formula	symmetry	case	method	remark	result	measured
KMnV₂O₇	P2/c	-	PBE+U	-	max. atomic spin moment ms 3.870 μB	-
LuNi₂F₈	I4̄2m	-	r²SCAN	-	max. atomic spin moment ms 2.010 μB	-
Y5Fe4Si6	Immm	-	PBE	-	max. atomic spin moment ms 1.970 μB	-
Mn3O4	I41/amd	-2.25% uniaxial strain along [001]	PBE	not the ground state	max. atomic spin moment ms 4.331 μB; E_strain 1.764 meV/atom; stress along the uniaxial loading direction (positive for tension) -1.929 GPa	unstrained Mn3O4 (hausmannite, I41/amd): ordered moment 3.05 μB (for Mn, 29 K, octahedral B site)
AgCuMn₂O₄	P6₃/mmc	-	r²SCAN	-	max. atomic spin moment ms 3.930 μB	-
Rb₄Co₃ZnF₁₂	Cmmm	-	PBE+U	-	max. atomic spin moment ms 2.790 μB	-
tetragonal La₂CoO₄	I4/mmm	opposite spins on successive (001) layers	PBE	-	max. atomic spin moment ms 1.455 μB; ΔE vs. the FM-initialized calculation -2.95 meV per Co atom	La2CoO4 (Cmce): ordered moment 2.9 μB (for Co)
LuFe₆Sn₆	P6/mmm	-	PBE	-	max. atomic spin moment ms 2.300 μB	-
MnGe₃S₂Se₂	Imm2	(001) in-plane biaxial strain of -1.5%	PBE	-	max. atomic spin moment ms 4.299 μB; E_strain 5.062 meV/atom; average in-plane normal stress (+ tensile, − compressive) -2.559 GPa	-
TiVO3	R3c	-	HSE06	-	max. atomic spin moment ms 1.380 μB	-
rokühnite (H₄FeO₂Cl₂)	-	-	HSE03	-	max. atomic spin moment ms 3.655 μB	-
Mo₃ReS₅Se₃	P3m1	(0001) in-plane biaxial strain of +1.6%	PBE+D3(BJ)	-	max. atomic spin moment ms 0.393 μB; E_strain 5.458 meV/atom; average in-plane normal stress (+ tensile, − compressive) 3.223 GPa	-
CoNi₂TeO₆	R3	+3% shear, axes [112̄0] and [0001]	PBE	-	max. atomic spin moment ms 2.541 μB; shear stress τ 1.805 GPa	-
Ba₂HfCrO₆	P4/mmm	-	HSEsol	-	max. atomic spin moment ms 2.083 μB	-
Na₄CuPdF₈	P1̄	(100) in-plane biaxial strain of -0.8%	r²SCAN	-	max. atomic spin moment ms 0.762 μB	-
MgMnSeTe	Pm	-	PBE	-	max. atomic spin moment ms 4.617 μB	-